{"compound": "MoTeSe", "system": "sheet, on the lattice of SnTeSe", "method": "PBEsol", "density of states N(E) averaged over approximately E_F ± 0.2 eV [states/eV per atom]": 1.021, "DOS spin polarization near E_F [%]": 43.89, "maximum site-projected spin moment [μB]": 1.760}
{"compound": "CoNiCu", "space_group": "P3m1, #156", "system": "uniaxially strained by -2% along [1-100]", "method": "PBEsol", "density of states N(E) averaged over approximately E_F ± 0.2 eV [states/eV per atom]": 1.110, "⟨v_F⟩ [10⁵ m/s]": 2.966, "DOS spin polarization near E_F [%]": -68.13, "maximum site-projected spin moment [μB]": 1.623}
{"compound": "NiO", "space_group": "Fm-3m, #225", "system": "(001) biaxial strain, ε = +2.4%", "method": "PBE", "remark": "not the ground state; doubtful", "density of states N(E) averaged over approximately E_F ± 0.2 eV [states/eV per atom]": 1.000, "⟨v_F⟩ [10⁵ m/s]": 3.889, "maximum site-projected spin moment [μB]": 0.000, "strain-induced change in total energy [meV atom⁻¹]": 39.97, "mean in-plane stress σ_∥ (positive = tensile) [GPa]": 7.976, "DOS spin polarization near E_F [%]": 0.75, "measured": "unstrained NiO (Fm-3m): ordered moment 2 μB (for Ni, bulk)"}
{"compound": "TiNiSi2", "space_group": "Pmn2_1, #31", "method": "PBE", "density of states N(E) averaged over approximately E_F ± 0.2 eV [states/eV per atom]": 0.356}
{"compound": "Ga2Al2N3As", "space_group": "Cm", "method": "r²SCAN", "density of states N(E) averaged over approximately E_F ± 0.2 eV [states/eV per atom]": 0.088}
{"compound": "Sb2RuFeO6", "space_group": "R3, #146", "method": "PBEsol", "density of states N(E) averaged over approximately E_F ± 0.2 eV [states/eV per atom]": 0.627, "DOS spin polarization near E_F [%]": 29.68, "maximum site-projected spin moment [μB]": 3.326}
{"compound": "ZrSe2", "space_group": "Fm-3m, #225", "method": "r²SCAN", "remark": "doubtful", "density of states N(E) averaged over approximately E_F ± 0.2 eV [states/eV per atom]": 0.264}
{"compound": "Bi-IV", "space_group": "Cmce, #64", "system": "(001) biaxial strain, ε = -0.8%", "method": "PBE", "density of states N(E) averaged over approximately E_F ± 0.2 eV [states/eV per atom]": 0.556}
{"compound": "Pt2InBi", "space_group": "Pmn21", "method": "PBEsol", "density of states N(E) averaged over approximately E_F ± 0.2 eV [states/eV per atom]": 0.492}
{"compound": "TiNbN2", "space_group": "P-6m2", "system": "on the lattice of TiMoN2", "method": "PBEsol", "density of states N(E) averaged over approximately E_F ± 0.2 eV [states/eV per atom]": 0.572, "⟨v_F⟩ [10⁵ m/s]": 2.601}
{"compound": "hexagonal NiTe", "method": "PW91", "density of states N(E) averaged over approximately E_F ± 0.2 eV [states/eV per atom]": 0.590, "⟨v_F⟩ [10⁵ m/s]": 5.000}
{"compound": "PbSi", "space_group": "Pm-3m", "method": "PBE", "density of states N(E) averaged over approximately E_F ± 0.2 eV [states/eV per atom]": 0.613, "⟨v_F⟩ [10⁵ m/s]": 11.94}
{"compound": "ZrWSe2Te2", "space_group": "P3m1", "method": "optB86b-vdW", "density of states N(E) averaged over approximately E_F ± 0.2 eV [states/eV per atom]": 0.465}
{"compound": "Cu7Ni", "space_group": "Fm-3m, #225", "system": "ε_biax = -2.4% in the (001) plane, all other strains zero", "method": "PBEsol", "density of states N(E) averaged over approximately E_F ± 0.2 eV [states/eV per atom]": 0.318, "strain-induced change in total energy [meV atom⁻¹]": 16.83, "mean in-plane stress σ_∥ (positive = tensile) [GPa]": -10.21}
{"compound": "HfZrVS6", "space_group": "P3m1, #156", "system": "lattice parameters set to HfZrVSe6 values", "method": "LDA", "density of states N(E) averaged over approximately E_F ± 0.2 eV [states/eV per atom]": 0.347, "DOS spin polarization near E_F [%]": 91.39, "maximum site-projected spin moment [μB]": 1.119}
{"compound": "C49 TiSi2", "system": "(010) biaxial strain, ε = +1.5%", "method": "PBE", "density of states N(E) averaged over approximately E_F ± 0.2 eV [states/eV per atom]": 0.283, "strain-induced change in total energy [meV atom⁻¹]": 6.428, "mean in-plane stress σ_∥ (positive = tensile) [GPa]": 4.808}
{"compound": "Hf2SnSe6", "space_group": "Immm", "method": "LDA", "density of states N(E) averaged over approximately E_F ± 0.2 eV [states/eV per atom]": 0.430}
{"compound": "CrNaO2", "space_group": "R-3m, #166", "system": "P = 10 GPa", "method": "vdW-DF-cx", "remark": "doubtful", "density of states N(E) averaged over approximately E_F ± 0.2 eV [states/eV per atom]": 0.142, "DOS spin polarization near E_F [%]": 86.19}
{"compound": "LaPt3Ga2", "space_group": "P6/mmm, #191", "system": "(0001) biaxial strain, ε = +2%", "method": "WC", "density of states N(E) averaged over approximately E_F ± 0.2 eV [states/eV per atom]": 0.377, "strain-induced change in total energy [meV atom⁻¹]": 11.49, "mean in-plane stress σ_∥ (positive = tensile) [GPa]": 4.914}
{"compound": "TaW6", "space_group": "Fmmm, #69", "method": "PBE", "density of states N(E) averaged over approximately E_F ± 0.2 eV [states/eV per atom]": 0.393}
{"compound": "Sn2CGe", "space_group": "Pmm2, #25", "method": "PBEsol", "remark": "doubtful", "density of states N(E) averaged over approximately E_F ± 0.2 eV [states/eV per atom]": 0.316, "⟨v_F⟩ [10⁵ m/s]": 7.179}
{"compound": "WTiO4", "space_group": "Cmmm, #65", "system": "ε_biax = +1.5% in the (001) plane, all other strains zero", "method": "revPBE", "density of states N(E) averaged over approximately E_F ± 0.2 eV [states/eV per atom]": 0.665, "strain-induced change in total energy [meV atom⁻¹]": 7.979, "mean in-plane stress σ_∥ (positive = tensile) [GPa]": 7.101}
{"compound": "cubic antiperovskite Cu3PdN", "system": "(110) biaxial strain, ε = -1.5%", "method": "PBEsol", "density of states N(E) averaged over approximately E_F ± 0.2 eV [states/eV per atom]": 0.108, "strain-induced change in total energy [meV atom⁻¹]": 4.454, "mean in-plane stress σ_∥ (positive = tensile) [GPa]": -4.378}
{"compound": "Ti3Co3GeSi2", "space_group": "P-6, #174", "method": "PBE", "density of states N(E) averaged over approximately E_F ± 0.2 eV [states/eV per atom]": 0.805, "DOS spin polarization near E_F [%]": 4.36, "maximum site-projected spin moment [μB]": 0.118}